Simulation summary

lithium strontium antimonide (LiSrSb) (space group Pnma), carriers: electrons by DFT-HSE06 → smallest principal electron effective mass (HSE06) 0.19 m₀, largest principal electron effective mass (HSE06) 1.21 m₀, HSE06 electron DOS mass 0.59 m₀, assured electron DOS mass mde calculated with the HSE06 hybrid functional 0.58 m₀, Nv*K* (electrons, HSE06) 1.7, assured Fermi surface complexity factor for electrons from HSE06 1.7
Bi2O2(TeO3) (space group P1), carriers: electrons by DFT-HSE06 → smallest principal electron effective mass (HSE06) 0.56 m₀, largest principal electron effective mass (HSE06) 2.45 m₀, assured electron DOS mass mde calculated with the HSE06 hybrid functional 0.93 m₀, Nv*K* (electrons, HSE06) 1.1, assured Fermi surface complexity factor for electrons from HSE06 1.1, HSE06 minimum direct CB1–CB2 splitting near the CBM 0.47 eV
α-lanthanum disulfide, carriers: electrons by DFT-HSE06 → smallest principal electron effective mass (HSE06) 0.33 m₀, largest principal electron effective mass (HSE06) 0.57 m₀, HSE06 electron DOS mass 0.40 m₀, assured electron DOS mass mde calculated with the HSE06 hybrid functional 0.40 m₀, Nv*K* (electrons, HSE06) 1, assured Fermi surface complexity factor for electrons from HSE06 1
IrSiSe (space group P21/c), carriers: electrons by DFT-HSE06 → smallest principal electron effective mass (HSE06) 0.43 m₀, largest principal electron effective mass (HSE06) 0.88 m₀, assured electron DOS mass mde calculated with the HSE06 hybrid functional 1.32 m₀, Nv*K* (electrons, HSE06) 3.9, assured Fermi surface complexity factor for electrons from HSE06 3.9, HSE06 minimum direct CB1–CB2 splitting near the CBM 0.17 eV